monoclinic HfO2 (space group P21/c, no. 14), (F_{O}–Ti_{Hf}) defect complex, charge -1, spin 1, on the O site with 3 Hf at a mean 2.08 Å, about C1 symmetry, nucleus: Hf with 7 O at 2.06 to 2.25 Å, 4.0 Å from the atom with the most spin by PBEsol on HSE06 geometries -> atomic spin population (Voronoi partitioning) 0.009 electrons
4H-SiC, (Mg_{Si}–Mg_{Si}) defect complex, 4H polytype, charge -1, spin 3/2, on the hexagonal site of Si and the quasi-cubic site of Si, about C1 symmetry, nucleus: C with 3 Si at 1.85 to 1.87 Å and 1 Mg at 2.17 Å, 3.52 Å from the atom with the most spin by r²SCAN on HSE06 geometries -> atomic spin population (Voronoi partitioning) 0.501 electrons